Calculated properties

| compound | symmetry | system | theory | remark | result | experimental value |
|---|---|---|---|---|---|---|
| LaDyCo4B2C2 | Amm2 | 1 + 1 superlattice | GGA-PBEsol | not the ground state | ρ 8.218 g cm⁻³; mean NN distance 2.123 angstrom; cell parameter a 4.840 angstrom; unit-cell edge length b 4.840 angstrom; lattice parameter c 10.05 angstrom; average nearest-neighbor distance around Dy (CN = 22) 3.092 angstrom | - |
| ordered Ag2SiTe0.5S0.5Se2 | Cm, monoclinic | superlattice with 1/1 periodicity | HSE | - | ρ 5.271 g cm⁻³; mean NN distance 2.388 angstrom; cell parameter a 7.345 angstrom; unit-cell edge length b 12.33 angstrom; lattice parameter c 6.711 angstrom; conventional-cell β 93.14 degrees | - |
| Mg2CrMoN4 | P-6m2, hexagonal | superlattice with 1/1 periodicity | r²SCAN | - | ρ 5.733 g cm⁻³; mean NN distance 2.080 angstrom; cell parameter a 2.856 angstrom; lattice parameter c 10.35 angstrom; average nearest-neighbor distance around Mo (CN = 6) 2.100 angstrom; average nearest-neighbor distance around Cr (CN = 6) 2.030 angstrom | - |
| CrMoP2 | P-3m1, trigonal | superlattice with 1/1 periodicity | r²SCAN | - | ρ 6.532 g cm⁻³; mean NN distance 2.359 angstrom; cell parameter a 3.165 angstrom; lattice parameter c 6.152 angstrom; average nearest-neighbor distance around Mo (CN = 6) 2.450 angstrom; average nearest-neighbor distance around Cr (CN = 6) 2.328 angstrom | - |
| MnCdSe2 | P-3m1, trigonal | superlattice with 1/1 periodicity | GGA-PBEsol | - | ρ 6.460 g cm⁻³; mean NN distance 2.723 angstrom; cell parameter a 3.884 angstrom; lattice parameter c 6.400 angstrom; average nearest-neighbor distance around Cd (CN = 6) 2.823 angstrom; average nearest-neighbor distance around Mn (CN = 6) 2.689 angstrom | - |
| CoSi (cobalt monosilicide) | Pnma, orthorhombic | - | r²SCAN | - | ρ 6.368 g cm⁻³; mean NN distance 2.264 angstrom; cell parameter a 5.247 angstrom; unit-cell edge length b 2.893 angstrom; lattice parameter c 5.981 angstrom; average nearest-neighbor distance around Co (CN = 10) 2.480 angstrom | CoSi (cubic, P213): density 6.6 g/cm³ |
| SrAgAu4 | P-6m2 | - | r²SCAN | - | ρ 12.77 g cm⁻³; mean NN distance 2.892 angstrom; cell parameter a 5.630 angstrom; lattice parameter c 4.660 angstrom; average nearest-neighbor distance around Ag (CN = 6) 2.838 angstrom | - |
| NbSe2 (niobium diselenide) | P63mc, hexagonal | - | r2SCAN+D3(BJ) | - | ρ 6.296 g cm⁻³; mean NN distance 2.597 angstrom; cell parameter a 3.476 angstrom; lattice parameter c 12.65 angstrom; average nearest-neighbor distance around Se (CN = 3) 2.598 angstrom | NbSe2 (P63/mmc): density 6.28 g/cm³ |
| BaSrAu3Al4As | Pmm2, orthorhombic | superlattice with 1/1 periodicity | r²SCAN | - | ρ 7.526 g cm⁻³; mean NN distance 2.779 angstrom; cell parameter a 4.586 angstrom; unit-cell edge length b 4.599 angstrom; lattice parameter c 10.45 angstrom; average nearest-neighbor distance around Ba (CN = 18) 3.561 angstrom | - |
| GeBi2S2Te2 | Imm2, orthorhombic | - | r²SCAN | - | ρ 6.287 g cm⁻³; mean NN distance 2.650 angstrom; cell parameter a 5.721 angstrom; unit-cell edge length b 6.165 angstrom; lattice parameter c 12.13 angstrom; average nearest-neighbor distance around Bi (CN = 6) 3.021 angstrom | - |
| TiNbCu4Al2 | P4/mmm | 1 + 1 superlattice | r²SCAN | - | ρ 6.809 g cm⁻³; mean NN distance 2.574 angstrom; cell parameter a 2.856 angstrom; lattice parameter c 13.42 angstrom; average nearest-neighbor distance around Ti (CN = 12) 2.759 angstrom; average nearest-neighbor distance around Nb (CN = 12) 2.795 angstrom | - |
| Ta2Pd5Ir5 | P2/c, monoclinic | superlattice with 2/2 periodicity | r²SCAN | - | ρ 17.20 g cm⁻³; mean NN distance 2.699 angstrom; cell parameter a 5.539 angstrom; unit-cell edge length b 7.749 angstrom; lattice parameter c 8.800 angstrom; conventional-cell β 108.5 degrees | - |